{"formula": "Ge dangling bond (backed by two Ge and one Si) with added SH near the interface of SiO2 on relaxed Si0.25Ge0.75(001)", "case": "0.5 Å into the Si0.25Ge0.75 from interface 2", "xc": "r²SCAN", "remark": "one site in one model; the site was built around H, so may be tight; a lower structure may be missing; its depth differs with its charge; not checked against measurements", "free-radical SH binding energy (positive for binding), total charge 0 unchanged [eV]": 2.52, "ΔEb (positive if bound) relative to a free SH radical for EF = E_VBM(Si0.25Ge0.75) [eV]": 2.31, "SH-radical binding energy, positive if bound, Fermi level at the gap center of Si0.25Ge0.75 [eV]": 2.08, "energy released on binding a free SH radical, EF at the CBM of Si0.25Ge0.75 [eV]": 1.84}
{"formula": "SH-treated Si dangling bond (N3 back-bonded) near the Si3N4/GaN interface on the polar faces", "case": "5.1 Å into the amorphous Si3N4 from interface 2, the N face, (000-1), of GaN against Si3N4", "xc": "HISS", "remark": "one site in one model; the site was built around H, so may be tight; a lower structure may be missing; the passivant also bonds to other atoms; its rebonding leaves an atom further out short of a bond; its depth differs with its charge; not checked against measurements", "ΔEb (positive if bound) relative to a free SH radical for EF = E_VBM(GaN) [eV]": 5.10, "SH-radical binding energy, positive if bound, Fermi level at the gap center of GaN [eV]": 2.97}